Simulation summary

TiNp₃K₂O₁₂ (R-3m) | r²SCAN | magnitude of the spin contribution to the neptunium magnetic moment in the presence of SOC 0.91 μB
NpBa₂S₄ (Pbam) | r2SCAN+rVV10 | magnitude of the spin contribution to the neptunium magnetic moment in the presence of SOC 2.78 μB | total spin magnetization with SOC 2.87 μB per formula unit
Fr2AgF4 (Cmce) | r²SCAN | magnitude of the spin contribution to the silver magnetic moment in the presence of SOC 0.56 μB | total spin magnetization with SOC 0.99 μB per formula unit
Pt₄PdCo (P4/mmm) | r²SCAN | magnitude of the spin contribution to the cobalt magnetic moment in the presence of SOC 2.24 μB | magnitude of the spin contribution to the palladium magnetic moment in the presence of SOC 0.25 μB | total spin magnetization with SOC 3.43 μB per formula unit